When Se at the O position (Se$_\text{O}$) in c-In$_{2}$O$_{3}$ (μ$_{tot}$(q = +5) = 1 μB, μ$_{tot}$(q = +4) = 0 μB) is calculated with DFT-r2SCAN (remark: it has rearranged away from the named sites; one charge is never the lowest (negative U); an unsure charge correction; one charge would lose its carrier to a band; the host also self-traps holes; from an extrapolated curve; such barriers missed their lab check, and real ones can be far lower), the Marcus capture barrier (hole capture at charge +4) is 0.54 eV.
When a complex of C at the O position and H in an interstitial position (C$_\text{O}$–H$_\text{i}$) in beta-Ga$_{2}$O$_{3}$ [C2/m] (3-coordinate O site, mean O–Ga bond length 1.91 Å, spin-only moments 0 μB (charge +3) and 1 μB (charge +2), charge +3 in a higher-lying local minimum) is calculated with DFT-r2SCAN (remark: it has rearranged away from the named sites; one charge is never the lowest (negative U); one vibration describes it poorly; from an extrapolated curve; such barriers missed their lab check, and real ones can be far lower), the Marcus capture barrier (electron capture at charge +3) is 0.15 eV.
When a complex of a substitutional Pt dopant and a substitutional S dopant (Pt$_\text{Si}$–S$_\text{Si}$) in diamond cubic Si (μ$_{tot}$(q = +1) = 1 μB, μ$_{tot}$(q = 0) = 2 μB) is calculated with HISS (remark: the spin is unsure; such barriers missed their lab check, and real ones can be far lower), the Marcus capture barrier (electron capture at charge +1) is 0.34 eV and the Marcus capture barrier (hole capture at charge 0) is 0.91 eV.
We ran HISS on Mg at the Al position (Mg$_\text{Al}$) in wurtzite AlN (μ$_{tot}$(q = 0) = 1 μB, μ$_{tot}$(q = -1) = 0 μB) (remark: such barriers missed their lab check, and real ones can be far lower) and found that its Marcus capture barrier (hole capture at charge -1) is 0.01 eV.
When interstitial Ru in 4H-SiC [P63mc] (net spin 0 μB at charge 0 and 1 μB at charge -1) is calculated with DFT-r2SCAN (remark: one charge is never the lowest (negative U); such barriers missed their lab check, and real ones can be far lower), the Marcus capture barrier (electron capture at charge 0) is 0.03 eV and the Marcus capture barrier (hole capture at charge -1) is 0.53 eV.
We ran DD-r²SCAN on N on As's site next to interstitial H in zinc-blende GaAs [F-43m] (net spin 1 μB at charge 0 and 0 μB at charge -1, in a metastable form at charge 0) (remark: one vibration describes it poorly; from an extrapolated curve; such barriers missed their lab check, and real ones can be far lower) and found that its Marcus capture barrier (electron capture at charge 0) is 0.01 eV, its classical capture barrier from the configuration-coordinate curves (hole capture at charge -1) is 0.00 eV and its Marcus capture barrier (hole capture at charge -1) is 0.00 eV.
We ran DFT-r2SCAN on Mo at the Ti position (Mo$_\text{Ti}$) in rutile TiO$_{2}$ (N↑ − N↓ equivalent to 2 μB at q = 0 and 3 μB at q = -1, higher-lying local minimum at q = 0) (remark: the carrier changes its orbital on the way; depends on the cell's size; the host also self-traps holes; such barriers missed their lab check, and real ones can be far lower) and found that its Marcus capture barrier (hole capture at charge -1) is 1.19 eV.
We ran HISS on Ge on Al's site next to a vacancy of O in α-Al2O3 [R-3c] (net spin 1 μB at charge +2 and 0 μB at charge +1) (remark: one charge is never the lowest (negative U); such barriers missed their lab check, and real ones can be far lower) and found that its Marcus capture barrier (electron capture at charge +2) is 2.49 eV, its classical capture barrier from the configuration-coordinate curves (hole capture at charge +1) is 0.11 eV and its Marcus capture barrier (hole capture at charge +1) is 0.10 eV.
When Sb at the B position (Sb$_\text{B}$) in cubic BAs (μ$_{tot}$(q = +1) = 1 μB, μ$_{tot}$(q = 0) = 0 μB) is calculated with HISS (remark: such barriers missed their lab check, and real ones can be far lower), the Marcus capture barrier (hole capture at charge 0) is 2.00 eV.
We ran DFT-r2SCAN on a complex of C at the Si position and Ge at the Si position (C$_\text{Si}$–Ge$_\text{Si}$) in β-Si$_{3}$N$_{4}$ [P6$_{3}$/m] (N↑ − N↓ equivalent to 0 μB at q = -2 and 1 μB at q = -3, higher-lying local minimum at q = -2) (remark: one charge is never the lowest (negative U); other motions may carry the capture; one vibration describes it poorly; from an extrapolated curve; such barriers missed their lab check, and real ones can be far lower) and found that its Marcus capture barrier (hole capture at charge -3) is 0.70 eV.
We ran DFT-HSE06 on Rh on Hf's site in HfZrO4 [Pc] (net spin 1 μB at charge -2 and 0 μB at charge -3, in a metastable form at charge -3) (remark: a lower electronic state was found; one vibration describes it poorly; the host also self-traps holes; such barriers missed their lab check, and real ones can be far lower) and found that its Marcus capture barrier (hole capture at charge -3) is 2.02 eV.
When Bi at the Si position (Bi$_\text{Si}$) in sinoite (Si$_{2}$N$_{2}$O) (μ$_{tot}$(q = +1) = 0 μB, μ$_{tot}$(q = 0) = 1 μB) is calculated with HISS (remark: such barriers missed their lab check, and real ones can be far lower), the Marcus capture barrier (electron capture at charge +1) is 2.33 eV, the classical capture barrier from the configuration-coordinate curves (hole capture at charge 0) is 0.30 eV and the Marcus capture barrier (hole capture at charge 0) is 0.23 eV.